Computed values

compound & system & functional & remark & result \\
\hline
amorphous In-Ga-Zn oxide (In:Ga:Zn = 1:3:6) & O atom (bonded to 1 In and 3 Zn at 1.93 to 2.12 Å), defect-free, quenched sample 7 & HSE06 on r2SCAN geometries & such values missed their lab check; a learned potential made the glass & electric quadrupole coupling constant C_Q of the O-17 nucleus 0.95 MHz \\
non-crystalline In–Ga–Zn oxide with [In]:[Ga]:[Zn] = 3:1:1 & O atom (bonded to 2 In and 1 Zn; 3.30 Å from the defect) at interstitial H (charge +1; as a hydroxyl; nearest metals In at 2.6 Å, Ga at 2.7 Å, In at 2.7 Å, In at 2.8 Å and In at 2.8 Å) & HSE06 on r2SCAN geometries & such values missed their lab check; a learned potential made the glass & electric quadrupole coupling constant C_Q of the O-17 nucleus 6.08 MHz \\
amorphous Ga-Zn mixed oxide with a molar Ga-to-Zn ratio of 1:2 & O atom (bonded to 2 Ga and 1 Zn; to 2 Ga and 2 Zn without the defect; 1.80 Å from the defect) at an O vacancy holding two H (charge +2; as one H on metal and a hydroxyl; the missing O was bonded to 4 Zn; nearest metals Zn at 1.8 Å, Zn at 1.9 Å, Zn at 2.1 Å, Zn at 2.4 Å and Zn at 3.4 Å) & r2SCAN & such values missed their lab check; a learned potential made the glass & electric quadrupole coupling constant C_Q of the O-17 nucleus -4.56 MHz; asymmetry parameter of the nuclear quadrupole interaction 0.60 \\
amorphous Ga-Zn mixed oxide with a molar Ga-to-Zn ratio of 5:1 & O atom (bonded to 3 Ga at 1.84 to 1.87 Å), defect-free, quenched sample 6 & r2SCAN & such values missed their lab check; a learned potential made the glass & electric quadrupole coupling constant C_Q of the O-17 nucleus 5.32 MHz; asymmetry parameter of the nuclear quadrupole interaction 0.16 \\
amorphous Ga-Zn mixed oxide with a molar Ga-to-Zn ratio of 1:1 & O atom (bonded to 2 Ga and 1 Zn; 3.35 Å from the defect) at interstitial H (charge -1; as H on metal; nearest metals Zn at 1.7 Å, Zn at 1.7 Å, Zn at 2.8 Å, Zn at 3.1 Å and Ga at 3.2 Å) & HSE06 on r2SCAN geometries & such values missed their lab check; a learned potential made the glass; usually not the lowest form at this charge & electric quadrupole coupling constant C_Q of the O-17 nucleus 5.29 MHz \\
amorphous In-Zn mixed oxide with a molar In-to-Zn ratio of 2:1 & O atom (bonded to 1 In and 3 Zn; 2.70 Å from the defect) at an O vacancy (charge 0; the missing O was bonded to 1 In and 2 Zn; nearest metals Zn at 1.7 Å, In at 1.8 Å, Zn at 2.4 Å, In at 3.5 Å and In at 3.5 Å) & LAK on r2SCAN geometries & such values missed their lab check; a learned potential made the glass; includes a lasting rearrangement of the glass; the sign means little, as η is near 1 & electric quadrupole coupling constant C_Q of the O-17 nucleus 3.84 MHz \\
non-crystalline In–Ga–Zn oxide with [In]:[Ga]:[Zn] = 1:4:1 & O atom (bonded to 1 Ga and 2 Zn; 3.67 Å from the defect) at interstitial H (charge +1; as a hydroxyl; nearest metals Zn at 2.5 Å, Ga at 2.5 Å, Ga at 2.6 Å, Zn at 2.6 Å and Ga at 2.7 Å) & LAK on r2SCAN geometries & such values missed their lab check; a learned potential made the glass & electric quadrupole coupling constant C_Q of the O-17 nucleus 5.07 MHz \\
amorphous In-Zn mixed oxide with a molar In-to-Zn ratio of 5:1 & O atom (bonded to 4 In; 3.19 Å from the defect) at an O vacancy with one H 3.7 Å away (charge -1; as H on metal; the missing O was bonded to 3 In; the metals nearest to the vacant site are In at 1.9 Å, In at 2.0 Å, In at 2.4 Å, In at 2.7 Å and Zn at 4.0 Å) & r2SCAN & such values missed their lab check; a learned potential made the glass; the structure isn't a minimum in HSE06; it may ionize in a larger cell; metals trap two of the electrons, and in HSE06 such forms are almost never as stable as charge +1; the sign means little, as η is near 1 & electric quadrupole coupling constant C_Q of the O-17 nucleus -2.19 MHz; asymmetry parameter of the nuclear quadrupole interaction 0.96 \\
amorphous In-Zn mixed oxide with a molar In-to-Zn ratio of 1:5 & O atom (bonded to 4 Zn; 3.00 Å from the defect) at an O vacancy holding one H (charge +1; as H on metal; the missing O was bonded to 4 Zn; nearest metals Zn at 1.9 Å, Zn at 1.9 Å, Zn at 2.1 Å, Zn at 2.6 Å and Zn at 3.2 Å) & HSE06 on r2SCAN geometries & such values missed their lab check; a learned potential made the glass & electric quadrupole coupling constant C_Q of the O-17 nucleus 1.65 MHz \\
non-crystalline In–Ga–Zn oxide with [In]:[Ga]:[Zn] = 5:1:6 & O atom (bonded to 3 In; 3.02 Å from the defect) at an O vacancy (charge +2; the missing O was bonded to 1 In and 2 Zn; nearest metals In at 2.2 Å, Zn at 2.7 Å, Zn at 2.8 Å, Zn at 2.8 Å and Zn at 3.0 Å) & LAK on r2SCAN geometries & such values missed their lab check; a learned potential made the glass; includes a lasting rearrangement of the glass & electric quadrupole coupling constant C_Q of the O-17 nucleus 4.84 MHz \\
amorphous In-Ga mixed oxide with a molar In-to-Ga ratio of 1:5 & O atom (bonded to 1 In and 3 Ga; 2.81 Å from the defect) at an O vacancy holding one H (charge +1; as H on metal; the missing O was bonded to 1 In and 2 Ga; nearest metals Ga at 2.0 Å, In at 2.1 Å, Ga at 3.0 Å, Ga at 3.1 Å and Ga at 3.6 Å) & HSE06 on r2SCAN geometries & such values missed their lab check; a learned potential made the glass & electric quadrupole coupling constant C_Q of the O-17 nucleus 3.02 MHz \\
amorphous Ga-Zn oxide (Ga:Zn = 2:1) & O atom (bonded to 3 Ga and 1 Zn at 1.86 to 2.17 Å), defect-free, quenched sample 6 & HSE06 on r2SCAN geometries & such values missed their lab check; a learned potential made the glass & electric quadrupole coupling constant C_Q of the O-17 nucleus -2.15 MHz \\
non-crystalline In–Ga–Zn oxide with [In]:[Ga]:[Zn] = 1:2:1 & O atom (bonded to 1 In and 2 Ga; 3.11 Å from the defect) at interstitial H (charge -1; as a hydroxyl; nearest metals Ga at 2.3 Å, Ga at 2.3 Å, Zn at 2.8 Å, Zn at 3.0 Å and In at 3.0 Å) & LAK on r2SCAN geometries & such values missed their lab check; a learned potential made the glass; metals trap two of the electrons, and in HSE06 such forms are almost never as stable as charge +1; includes a lasting rearrangement of the glass & electric quadrupole coupling constant C_Q of the O-17 nucleus 3.83 MHz \\
non-crystalline In–Ga–Zn oxide with [In]:[Ga]:[Zn] = 4:1:1 & O atom (bonded to 1 In, 1 Ga and 2 Zn; 3.61 Å from the defect) at an O vacancy holding one H (charge -1; as H on metal; the missing O was bonded to 2 In, 1 Ga and 1 Zn; nearest metals In at 1.7 Å, Ga at 1.8 Å, Zn at 2.3 Å, In at 2.5 Å and Zn at 3.8 Å) & HSE06 on r2SCAN geometries & such values missed their lab check; a learned potential made the glass; metals trap two of the electrons, and in HSE06 such forms are almost never as stable as charge +1 & electric quadrupole coupling constant C_Q of the O-17 nucleus -3.22 MHz \\
amorphous In-Zn mixed oxide with a molar In-to-Zn ratio of 1:2 & O atom (bonded to 1 In and 3 Zn; 3.60 Å from the defect) at an O vacancy with one H 2.6 Å away (charge -1; as H on metal; the missing O was bonded to 2 In and 1 Zn; the metals nearest to the vacant site are Zn at 1.7 Å, In at 1.7 Å, In at 1.9 Å, In at 3.2 Å and Zn at 3.7 Å) & HSE06 on r2SCAN geometries & such values missed their lab check; a learned potential made the glass; metals trap two of the electrons, and in HSE06 such forms are almost never as stable as charge +1 & electric quadrupole coupling constant C_Q of the O-17 nucleus 2.45 MHz \\
amorphous In-Ga mixed oxide with a molar In-to-Ga ratio of 1:2 & O atom (bonded to 2 In and 2 Ga at 1.86 to 2.19 Å), defect-free, quenched sample 7 & HSE06 on r2SCAN geometries & such values missed their lab check; a learned potential made the glass & electric quadrupole coupling constant C_Q of the O-17 nucleus -1.61 MHz \\
amorphous InGaZnO4 (cooled at 3 K/ps) & O atom (bonded to 1 In, 1 Ga and 2 Zn at 1.85 to 2.25 Å), defect-free, quenched sample 6 & HSE06 on r2SCAN geometries & such values missed their lab check; a learned potential made the glass & electric quadrupole coupling constant C_Q of the O-17 nucleus 2.64 MHz \\
non-crystalline In–Ga–Zn oxide with [In]:[Ga]:[Zn] = 3:2:1 & O atom (bonded to 2 In and 1 Ga at 1.84 to 2.11 Å), defect-free, quenched sample 5 & r2SCAN & such values missed their lab check; a learned potential made the glass & electric quadrupole coupling constant C_Q of the O-17 nucleus 5.15 MHz; asymmetry parameter of the nuclear quadrupole interaction 0.41 \\
amorphous In-Ga oxide (In:Ga = 2:1) & O atom (bonded to 1 In and 3 Ga; to 1 In and 2 Ga without the defect; 3.89 Å from the defect) at interstitial H (charge -1; as a hydroxyl; nearest metals In at 2.4 Å, In at 2.5 Å, In at 2.5 Å, In at 2.9 Å and Ga at 3.2 Å) & r2SCAN & such values missed their lab check; a learned potential made the glass; it may ionize in a larger cell; metals trap two of the electrons, and in HSE06 such forms are almost never as stable as charge +1; includes a lasting rearrangement of the glass & electric quadrupole coupling constant C_Q of the O-17 nucleus 3.44 MHz; asymmetry parameter of the nuclear quadrupole interaction 0.68 \\
non-crystalline In–Ga–Zn oxide with [In]:[Ga]:[Zn] = 2:3:1 & O atom (bonded to 2 Ga and 1 Zn; 3.09 Å from the defect) at an O vacancy (charge +2; the missing O was bonded to 3 In; nearest metals In at 2.2 Å, In at 2.4 Å, In at 2.7 Å, Ga at 2.8 Å and Zn at 3.3 Å) & r2SCAN & such values missed their lab check; a learned potential made the glass & electric quadrupole coupling constant C_Q of the O-17 nucleus 6.09 MHz; asymmetry parameter of the nuclear quadrupole interaction 0.13 \\
non-crystalline In–Ga–Zn oxide with [In]:[Ga]:[Zn] = 4:2:3 & O atom (bonded to 2 Ga and 1 Zn; 2.80 Å from the defect) at interstitial H (charge -1; as H on metal; nearest metals Zn at 1.6 Å, In at 2.0 Å, Zn at 2.7 Å, Zn at 2.8 Å and Zn at 3.1 Å) & LAK on r2SCAN geometries & such values missed their lab check; a learned potential made the glass; usually not the lowest form at this charge; includes a lasting rearrangement of the glass & electric quadrupole coupling constant C_Q of the O-17 nucleus 4.85 MHz \\
amorphous In2O3 & O atom (bonded to 3 In; to 4 In without the defect; 2.77 Å from the defect) at interstitial H (charge -1; as a hydroxyl; nearest metals In at 2.5 Å, In at 2.7 Å, In at 2.8 Å, In at 2.9 Å and In at 2.9 Å) & HSE06 on r2SCAN geometries & such values missed their lab check; a learned potential made the glass; it may ionize in a larger cell; metals trap two of the electrons, and in HSE06 such forms are almost never as stable as charge +1; includes a lasting rearrangement of the glass & electric quadrupole coupling constant C_Q of the O-17 nucleus 5.45 MHz \\
non-crystalline In–Ga–Zn oxide with [In]:[Ga]:[Zn] = 1:3:2 & O atom (neighbours Ga at 1.85 Å (which has 4 O), Zn at 1.93 Å (4 O), In at 2.12 Å (4 O); 2.63 Å from the defect) at an O vacancy (charge +2; the missing O was bonded to 2 Ga; nearest metals Ga at 1.6 Å, Ga at 2.7 Å, Zn at 2.8 Å, Ga at 3.1 Å and In at 3.5 Å) & LAK on r2SCAN geometries & such values missed their lab check; a learned potential made the glass; includes a lasting rearrangement of the glass & electric quadrupole coupling constant C_Q of the O-17 nucleus 5.69 MHz; asymmetry parameter of the nuclear quadrupole interaction 0.14 \\
non-crystalline In–Ga–Zn oxide with [In]:[Ga]:[Zn] = 2:1:3 & O atom (bonded to 1 In, 1 Ga and 2 Zn; 3.23 Å from the defect) at an O vacancy (charge 0; the missing O was bonded to 3 In and 1 Zn; nearest metals In at 1.9 Å, Zn at 2.3 Å, In at 2.4 Å, In at 2.5 Å and Zn at 2.8 Å) & r2SCAN & such values missed their lab check; a learned potential made the glass; it may ionize in a larger cell; the sign means little, as η is near 1 & electric quadrupole coupling constant C_Q of the O-17 nucleus 2.79 MHz; asymmetry parameter of the nuclear quadrupole interaction 0.90 \\